| compound | case | functional | remark | result |
|---|---|---|---|---|
| wurtzite-structure Al0.83Sc0.17N with 4.17% of its cation sites occupied by Gd | zero stress, one Al38Sc8Gd2N48 special quasirandom structure (SQS) | DFT-r2SCAN | the same calculation in r2SCAN+rVV10 missed its lab check | electromechanical coupling factor kt² 10.9 % |
| H/Si(001)-(2×1) | band of the Si-H stretch of SiH2 bonded to two Si (the higher in wavenumber of 2 such; one mode per cell) at the reacting site before the step H* + H* → H2(g) (with one atom from each of two neighbouring top atoms that aren't dimerised (SiH-H and GeH-H); each site atom also has an outer H), computational cell 2.4 nm² in area | DFT-PBEsol | - | harmonic wavenumber 2120 cm^-1 |